Computed values

[r2SCAN] cubic MgHfIrZn (F-43m), on the lattice of MgTiIrZn: total EPC strength λ = 0.476, electronic mean free path at T = 300 K = 4.606 nm
[r2SCAN] Mg3BN3 (P63/mmc), -3% biaxial strain in the (0001) plane, other dimensions held: elastic strain energy = 20.35 meV/atom, half-trace of the in-plane stress tensor (compression negative) = -9.199 GPa
[r2SCAN] monoclinic Ti2ZnN (C2/m): volume per atom = 13 Å3/atom
[PBEsol] rhombohedral SrBi2ZrO6 (R-3): electron effective mass = 0.67 m_0
[r2SCAN] tetragonal TiSnS4 (I-4): formation energy per atom = -0.9 eV/atom
[PBEsol] rhombohedral NaZnTeH (R-3m): volume per atom = 21 Å3/atom
[BEEF-vdW] orthorhombic In4AlSbP4 (Imm2): electron effective mass = 0.04 m_0
[r2SCAN] tetragonal BaClBr (P4/nmm): mean high-frequency relative permittivity = 2.932, mean long-wavelength refractive index = 1.712, Δn (n_e − n_o) = -0.006
[HSE06] trigonal Mo4W5 (P-3m1): formation energy per atom = 0.0 eV/atom
[HISS] tetragonal WTaPd4 (P4/mmm): density of states N(E) averaged over approximately E_F ± 0.2 eV = 0.584 states/eV per atom
[HSE06] monoclinic YSc3Al4Ge4 (Cm): formation energy per atom = -0.7 eV/atom
[PBEsol+SOC] cubic Cu3AuI4 (P-43m) (remark: doubtful: it includes the strain energy of another functional's geometry): formation energy referenced to the F-43m phases of CuI and AuI = 6.274 meV/atom
[PET-MAD-S 1.6 (machine-learned potential)] trigonal KInO2 (P-3m1): minimum optical phonon frequency ω_min at the Γ point (imaginary modes negative) = 81.51 cm-1, directionally averaged lattice thermal conductivity κ_L at 300 K = 9.934 W m-1 K-1, in-plane (⊥ c) lattice thermal conductivity at 300 K = 11.76 W m-1 K-1, c-axis lattice thermal conductivity at 300 K = 6.285 W m-1 K-1, average κ_L at 300 K (isotopically pure) = 9.975 W m-1 K-1
[HSE06] SrAgBi (P63mc), on the lattice of CaAgBi: calculated electronic band gap = 0.4 eV
[r2SCAN] MnNi7 (Fm-3m), -2.25% biaxial strain in the (001) plane, other dimensions held: ⟨d_NN⟩ = 2.428 Å, minimum distance from Mn to its nearest neighbors = 2.428 Å, d_max from Mn to its first coordination shell = 2.456 Å
[r2SCAN] monoclinic Li2Al2SSe3 (C2): static ε_r = 7
[r²SCAN+D3(BJ)] monoclinic NbOCl2Br (C2/m): volume per atom = 24 Å3/atom
[r2SCAN] orthorhombic Rb2NaAgTiTe4 (C222): formation energy per atom = -1.0 eV/atom
[r2SCAN] monoclinic YInSc2B2N6 (Cm): density ρ = 4.867 g cm⁻³, ⟨d_NN⟩ = 1.832 Å, lattice constant a = 10.85 Å, unit cell dimension b = 3.042 Å, lattice parameter c = 8.439 Å, β (conventional cell) = 102.1 degrees
[r2SCAN] monoclinic CdHg2In3Sb3Te3 (Cm) (remark: without LO-TO splitting): highest Γ-point phonon frequency = 181 cm-1
[PBEsol] tetragonal LiAgCl2 (I-42d) (remark: without LO-TO splitting): highest Γ-point phonon frequency = 355 cm-1
[LDA] Zn5S3Te2 (C2), +1.5% uniaxial strain along [010]: volume per atom = 22 Å3/atom
[LDA] BiSbO4 (I41/a): minimum optical phonon frequency ω_min at the Γ point (imaginary modes negative) = 59.96 cm-1
[r2SCAN] rhombohedral KLuIn2Br6 (R3): density ρ = 4.117 g cm⁻³, ⟨d_NN⟩ = 2.898 Å, lattice constant a = 8.100 Å, mean Lu-site bond distance (CN = 6) = 2.751 Å